Q: What does HSE06 on r2SCAN geometries give for an O atom (bonded to 2 In and 1 Ga; 3.56 Å from the defect) at interstitial H (charge -1; as H on metal; nearest metals Zn at 1.7 Å, Ga at 2.0 Å, In at 2.2 Å, In at 2.3 Å and Zn at 2.9 Å) in amorphous In-Ga-Zn oxide (In:Ga:Zn = 2:3:1) (remark: such values missed their lab check; a learned potential made the glass; usually not the lowest form at this charge)?
A: The C_Q(¹⁷O) is 3.83 MHz.

Task: estimate the r2SCAN+rVV10 result for a free-standing (001) film of 6 cation layers cut from polar orthorhombic (Pca21) ZrO2 (polar axis c, 1×2 cell, with 2 × (OH⁻ added on the positive face and H⁺ added on the negative face), doped with 2 Y for Zr and 1 O vacancy per 53 Å² cell, dopants in the middle layers) (remark: not checked against measurements; the doped film is only metastable; includes a rearrangement of a face).
Answer: solution energy with chemical potentials set by bixbyite-type Y2O3 and m-ZrO2 -0.048 eV per Y

Q: What does PBEsol give for a single aluminum atom on the (0001) face of hafnium (remark: the same calculation in r2SCAN+rVV10 missed its lab check on barriers)?
A: The lowest hopping diffusion barrier is 0.204 eV.

Q: What does DD-r2SCAN give for Se on O's site in monoclinic ZrO2 (P21/c) (on the O site with 3 Zr neighbours at a mean 2.09 Å, net spin 1 μB at charge +3 and 0 μB at charge +2) (remark: it has rearranged away from the named sites; one charge is never the lowest (negative U); such values missed their lab check)?
A: The vertical photoluminescence energy for electron capture at charge +3 is 3.23 eV and the E_opt (vertical), electron photoionization to the conduction band from charge +2 is 5.28 eV.

Task: estimate the HSE06 result for the Ga_C defect in cubic diamond (C) (charge +1, spin 1, about C3v symmetry, nucleus: C with 4 C at 1.51 to 1.56 Å, 1.51 Å from the atom with the most spin, mean of 6 alike) (remark: probably depends on the cell's size).
Answer: A_iso(¹³C) -3.57 MHz, axial component b of the carbon-13 hyperfine tensor (A∥ = a + 2b) 1.82 MHz, ∫(ρ↑ − ρ↓) dV over the atom's Voronoi cell 0.024 electrons and Np↑ − Np↓ in the atom's PAW sphere 0.015 electrons

Task: estimate the DD-r2SCAN result for Mo on Ga's site in beta-Ga2O3 (C2/m) (on the Ga site with 6 O neighbours at a mean 2.00 Å, net spin 1 μB at charge +2 and 2 μB at charge +1).
Answer: generalized coordinate change ΔQ, charge states +2/+1 1.85 amu^½ Å and largest atomic displacement between the +2 and +1 charge states 0.13 Å

Task: estimate the r2SCAN-D4/SMD//B3LYP-D4 result for the aqueous cleavage of the Ga-O bond of Ga(OH)2(H2O)-OIn(OH)2(H2O) (a cluster model of an oxide of In, Ga, Zn or Sn, such as IGZO or ITO) by oxalic acid (1 M etchant, 3 more waters treated explicitly, bond from the metal to the incoming group forms first) (remark: this method missed its lab check; the metal has fewer neighbors than in many solids, so may react far more easily than its film; the metal may hold too few waters; ωB97M-V's barriers on metals are below measured ones; forms with a further bridge, which can be much lower, were left out).
Answer: Gibbs free energy barrier at 25 °C (largest rise from the reactants or any preceding minimum) 52.5 kJ/mol and log10(k_Eyring/s⁻¹) per bond at 25 °C with 1 mol/L etchant 3.6

Task: estimate the r2SCAN result for an O atom (bonded to 2 In, 1 Ga and 1 Zn; 2.76 Å from the defect) at interstitial H (charge -1; as H on metal; nearest metals Zn at 1.7 Å, In at 1.8 Å, Zn at 2.8 Å, Ga at 3.1 Å and In at 3.2 Å) in amorphous In-Ga-Zn oxide (In:Ga:Zn = 3:1:1) (remark: such values missed their lab check; a learned potential made the glass; usually not the lowest form at this charge).
Answer: C_Q(¹⁷O) 2.51 MHz and asymmetry parameter of the nuclear quadrupole interaction 0.72

Q: What does r2SCAN ΔSCF on r2SCAN+rVV10 geometries give for a C atom (bonded to O, and to N and Ga of the surface) of intact adsorbed CO on clean (10-10) surface of GaN (adsorbed at a surface density of 1.01 × 10¹⁴ per cm²) (remark: its lab check passed, but had no case like this)?
A: The C 1s core-level binding energy (CLBE, from the surface's pre-adsorption vacuum level, aligned to one measured peak) is 291.51 eV.

Task: estimate the HSE06 result for substitutional Sc on the S site in freestanding 2H-WS2 monolayer.
Answer: lowest-energy charge state for a mid-gap Fermi level 0.00 e, largest stable q (signed) 1 e and lowest thermodynamically stable charge state -1 e

Task: estimate the HSE06-D3(BJ) on r2SCAN+rVV10 geometries result for one HF molecule on free-standing monolayer hexagonal BN with a 13-atom nanopore (the three rings meeting at one B) whose 9 rim atoms each bear a single H (permeation TS).
Answer: calculated Γ-point band gap (92-atom sheet supercell) 5.56 eV

Q: What does PBEsol on HSE06 geometries give for Cl on C's site next to Mg on Si's site in 4H-SiC (P63mc) (4H polytype, charge 0, spin 1/2, on the hexagonal site of C and the quasi-cubic site of Si, about C1 symmetry, nucleus: C with 4 Si at 1.88 to 1.90 Å, 4.39 Å from the atom with the most spin)?
A: The A_iso(¹³C) is 23.2 MHz, the axial component b of the carbon-13 hyperfine tensor (A∥ = a + 2b) is 1.40 MHz and the ∫(ρ↑ − ρ↓) dV over the atom's Voronoi cell is 0.015 electrons.

Q: What does r2SCAN give for the (Ti_Hf + Si_Hf) complex in monoclinic HfO2 (P2_1/c) (lowest-energy configuration for each charge state) (remark: the spin is unsure; not checked against measurements)?
A: The trap level Et − Ev (2-/1-) is 4.03 eV, the shift per unit pressure of the (-1/-2) defect level measured from the valence band edge, ET − EV is 26 meV/GPa and the pressure coefficient of the depth of the (-1/-2) charge transition level below the conduction band edge is -20 meV/GPa.

Task: estimate the ωB97M-V//r2SCAN+rVV10 result for CoCp(CO)2 adsorbed on Si(111), with one Cl on each top Si atom (coverage 0.87 per nm², intact) (remark: not checked against measurements).
Answer: adsorption energy (negative if bound) -0.47 eV

Q: What does PBEsol give for a 4-atom Rh cluster on α-cristobalite SiO2(101) with 4.9 NH2 per nm² (lowest form found, unreacted with the surface) (remark: the same calculation in r2SCAN+rVV10 missed its lab check; may include a change of the surface itself; rests on an intact structure that is metastable against reacting with the surface; the surface is metastable, as it has a lower form; the flat form isn't level)?
A: The per-atom dissociation energy of the supported cluster into isolated adatoms is 0.83 eV, the E_(N−1) + E1 − EN (adsorbed clusters and isolated adatom) is 1.69 eV, the energy per metal atom referenced to the bulk phase of the metal is 2.86 eV, the binding energy per atom relative to free atoms (positive = bound) is 3.82 eV and the fragmentation energy into adsorbed clusters of 2 and 2 atoms is -0.12 eV.

Task: estimate the r2SCAN result for vacancy-mediated Re diffusion in intermetallic TiAl3 (I4/mmm) (solute Re substituted for Al plus an Al vacancy as the starting pair, whose minimum-energy configuration has Re on the Ti site, rich conditions bounded by the pure elements or by vacancies forming spontaneously, ignoring competing phases) (remark: this method missed its lab check; diffusion in real samples may be far faster).
Answer: Ti-rich activation energy for diffusion via equilibrium vacancies 2.91 eV and Al-rich activation energy for diffusion via equilibrium vacancies 3.49 eV

Task: estimate the r2SCAN-D4/SMD//B3LYP-D4 with 12 explicit outer waters result for the aqueous deprotonation step [AsO2(H3SiO4)(OH)]⁻ → [AsO3(H3SiO4)]²⁻ + H⁺ (ligand, in any protonation state: silicate) (remark: the same calculation in ωB97M-V/SMD missed its lab check; the method's mean absolute error on like measurements is 2.6 log units).
Answer: pKa value at 25 °C 4.5

Task: estimate the r2SCAN result for the recoil ejection of O from the surface of bare monoclinic WO3(001) (kick along the outward normal to the O atom, which has 1 O-W bond to the surface and is outermost, 1.08 nm² cell at 0 K) (remark: not checked against measurements).
Answer: ΔE for removal of neutral O to infinity (all atoms frozen) 7.83 eV

Task: estimate the optB88-vdW//rev-vdW-DF2 result for Al(C2H5) adsorbate on D0₂₃-type ZrAl3(110), Al termination (remark: the same calculation in rev-vdW-DF2 missed its lab check).
Answer: formation energy relative to Al(s), CH4(g) and H2(g) 0.79 eV

Task: estimate the HSE06 on r2SCAN+rVV10 geometries result for zb-AlN:Li,P with Li on 8.33% and P on 8.33% of cation sites (no applied stress, one SQS realization with cell contents Al40Li4P4N48) (remark: not checked against measurements).
Answer: energy relative to the wurtzite-type (B4) structure -33.0 meV per formula unit

Task: estimate the LDA result for a parallel bilayer of GaSe-type InS sliding from AbbA BccB to AbbA CaaC stacking (sites lettered from the bottom, anions in capitals) (remark: not checked against measurements).
Answer: in-plane lattice constant held at the single-layer value 3.804 Å, change in the potential step ΔV = V(vacuum above) − V(vacuum below) -11.5 mV, switchable vertical polarization in 2D (half the absolute difference in areal dipole density between the two states) 0.051 pC/m, barrier height along the sliding path 20.59 meV per unit cell, interlayer slip barrier per unit interface area 1.643 meV Å⁻² and maximum interlayer shear stress 383 MPa

Task: estimate the PBE0-D3(BJ)//ωB97X-D3(BJ) result for the gas-phase dissociative electron attachment e⁻ + PtMe2(PMe3) → PtMe(PMe3)⁻ + CH3 (remark: not checked against measurements).
Answer: thermodynamic energy threshold E_thr at 0 K 0.80 eV

Q: What does TASK on r2SCAN geometries give for MgZnO2 (Pmc21) with Sn on 6.25% of the Mg sites (1.3×10²¹ cm⁻³) (ordered alloy, periodic array of neutral dopants, at the undoped r2SCAN lattice, no spin-orbit coupling) (remark: not checked against measurements; the conduction band edge is ill-defined)?
A: The dopant-induced shift of the lowest CBM sublevel is -2.283 eV, the spectral weight of the lowest sublevel of the split CBM is 21 %, the ΔE of the second-lowest split CBM level (doped minus undoped) is 0.423 eV and the CB-edge spectral weight in the 2nd-lowest split level is 76 %.

Q: What does HSE06 on r2SCAN geometries give for an In atom (bonded to 5 O; 3.98 Å from the defect) at interstitial H (charge +1; as a hydroxyl; nearest metals In at 2.6 Å, In at 2.6 Å, In at 2.7 Å, Zn at 2.8 Å and Zn at 2.9 Å) in amorphous In-Zn oxide (In:Zn = 2:1) (remark: such values missed their lab check, which had only other elements; a learned potential made the glass)?
A: The quadrupole coupling constant C_Q of ¹¹⁵In is 330 MHz.

Task: estimate the LAK on r2SCAN geometries result for a Zn atom (bonded to 4 O; 3.48 Å from the defect) at an O vacancy with one H 4.1 Å away (charge -1; as H on metal; the missing O was bonded to 1 In and 3 Zn; the metals nearest to the vacant site are In at 1.4 Å, Zn at 1.8 Å, Zn at 2.1 Å, Zn at 2.7 Å and Zn at 3.3 Å) in amorphous InZnO_x (In/Zn = 1/3) (remark: such values missed their lab check; a learned potential made the glass; it may ionize in a larger cell; metals trap two of the electrons, and in HSE06 such forms are almost never as stable as charge +1; the sign means little, as η is near 1).
Answer: ⁶⁷Zn quadrupolar coupling constant C_Q -28.0 MHz

Task: estimate the r2SCAN result for the (H_i + C_Si) complex in zincblende SiGe (F-43m) (ordered alloy, total magnetic moment 0 μB for q = +1 and 1 μB for q = 0) (remark: the same atoms are lower as another defect; other motions may carry the capture; one charge would lose its carrier to a band; such barriers missed their lab check, and real ones can be far lower).
Answer: Marcus barrier for electron capture in charge state +1 1.56 eV

Task: estimate the B3LYP-D4/C-PCM result for the fourth intermediate in the aqueous cleavage of the Si-N bond of SiF3-NHSiH3 (a cluster model of silicon nitride) by HF2⁻ (6 further explicit waters, etchant at 1 mol/L, associative path; at this point: adduct).
Answer: Si-N bond distance (bond to the leaving group) 1.966 Å, interatomic distance between Si and O in the new bond 1.770 Å and bond angle between the newly attached and departing groups 90 °

Task: estimate the PBEsol result for the band of the antisymmetric Si-C stretch of CH3 bonded to Si (mixed with the rock of CH3 bonded to Si; one mode per cell) at the reacting site after the step SiMe3(NMe2) → SiMe3* + NMe2* on uncovered InP(110) (supercell cross-section 1.5 nm²) (remark: the product may have lower forms).
Answer: mean length of the bonds involved in the stretch 1.875 Å

Task: estimate the optB88-vdW//rev-vdW-DF2 result for Hf(NH)F2(a) → HfF2(a) + NH(a), HfN(100), Hf/N termination (remark: this method puts whole depositions too far uphill).
Answer: reaction energy for separately adsorbed reactants and products 1.33 eV

Task: estimate the r2SCAN+rVV10 result for a capacitor at V = 0 (film: wurtzite Al0.67Sc0.33N (0001), both electrodes: TiN (111) with Ti termination) (8 cation planes thick, ordered alloy with zigzag chains of the rarer cation, rock-salt TiN strained to fit the film, abrupt single-domain model, polarized from bottom to top, with one added H atom in the layer of cation plane 3 from the bottom, one per 55 Å², neutral cell, planes counted from the interface that the polarization points away from) (remark: not checked against measurements; the electrode is strained by up to 5.6%).
Answer: DOS at the Fermi level in cation layer 1 0.051 per eV per cation, DOS at the Fermi level in cation layer 2 0.012 per eV per cation, DOS at the Fermi level in cation layer 3 0.0017 per eV per cation, DOS at the Fermi level in cation layer 4 0.00016 per eV per cation, DOS at the Fermi level in cation layer 5 0.00018 per eV per cation and DOS at the Fermi level in cation layer 6 0.00085 per eV per cation

Q: What does LAK on r2SCAN geometries give for an O atom (bonded to 3 In and 1 Zn; 3.58 Å from the defect) at an O vacancy (charge 0; the missing O was bonded to 1 In, 2 Ga and 1 Zn; nearest metals Ga at 1.8 Å, In at 1.8 Å, Zn at 2.5 Å, Ga at 2.5 Å and Ga at 3.5 Å) in non-crystalline In–Ga–Zn oxide with [In]:[Ga]:[Zn] = 3:2:1 (remark: such values missed their lab check; a learned potential made the glass)?
A: The C_Q(¹⁷O) is 2.09 MHz.

Task: estimate the r2SCAN+rVV10 result for HfO2 (polar orthorhombic Pca2₁) doped with In on 6.25% of the cation sublattice and charge-balanced by vacancies on 1.56% of O sites (-2% biaxially strained (111) film, disorder represented by a single Hf30In2O63 SQS, concerted polarization flip, polar and spacer layers exchanging roles).
Answer: mean anion–cation relative displacement 0.562 Å and path-averaged Z* per anion -1.95 e